Compound  Symmetry  Case  Method  Remark  E_form [eV]
ordered Ge0.4Si0.6  P-1  neutral Ge monovacancy (V_Ge) (next to 1 Ge and 3 Si), 30-atom cell, Ge-rich  AM05  doubtful: it includes the strain energy of another functional's geometry  3.16
ordered W0.75Mo0.25S2  Pmm2  neutral interstitial Li atom (Li_i), 24-atom cell, from the pure elements  r2SCAN  doubtful: it includes the strain energy of another functional's geometry  -0.27
manganese selenogallate  I-42m  neutral interstitial H atom (H_i), 28-atom cell, from the pure elements  PET-OMat-S (machine-learned potential)  -  0.71
tungsten digermanide  I4/mmm  neutral interstitial B atom (B_i), 27-atom cell, W-rich  r2SCAN+rVV10  doubtful: it includes the strain energy of another functional's geometry  3.81